Calculations on Li₄ScPd₃ (#71) with DFT (r2SCAN) yield a r2SCAN-calculated λ × mean-squared phonon energy of 134 meV² and an ω_log of 11.7 meV.
With DFT (r2SCAN), we obtain for HfZrMo4 (F-43m) a r2SCAN-calculated λ × mean-squared phonon energy of 126 meV² and an ω_log (r2SCAN) of 18.7 meV.